r2SCAN+rVV10 gives P4/mmm FeNi(101) on Cmce KO(110) a shortest distance across of 1.88 Å and an interface dipole of 3.39 eV.
r2SCAN+rVV10 predicts that Pnma SrZrO3(001) on Im-3m Ta(110) (remark: it rests on a soft mode; this method missed its lab check) has a static permittivity of the film along the normal of 31.1.
r2SCAN+rVV10 gives ZnSnP2(110) (I-42d) on an AlInP2(112) (P-4m2) [zincblende (110)] substrate, fit 2 (remark: not checked against measurements) a valence offset (film less substrate) of 0.32 eV and a conduction offset (film less substrate) of -0.20 eV.
DFT (r2SCAN) gives an YB2 contact on 4H-SiC(0001) an interface energy of 1.65 J/m².
r2SCAN+rVV10 gives TiC(100) (Fm-3m) deposited on Ti(10-10) (P63/mmc) a work of separation of 3.95 J/m², a shortest distance across of 2.09 Å and a contact potential of 0.56 eV.
hybrid DFT (HSE06) predicts that Hf in place of Si at the interface of SiO2 on 4H-SiC(0001) (1.74×10¹⁴ per cm²) (remark: a nearly equal site gives another shift; includes band bending; an idealized interface; this method failed its lab check) has a potential step from the dopant (rise of SiO2's bands against SiC's) of -0.66 eV.
r2SCAN+rVV10 predicts that tetragonal zirconia-type ZrO2(001) covered by Mo(110) (remark: this method failed a lab check: a work of adhesion's change between two substrates) has a work of separation of 2.10 J/m², a work of adhesion (at most twice the metal's surface energy) of 2.10 J/m² and a contact angle of 112 degrees.
r2SCAN+rVV10 predicts that Pnma NiSi(011) on Fm-3m CoSi2(111) has a work of separation of 2.94 J/m², a shortest distance across of 2.23 Å and a contact potential of -0.44 eV.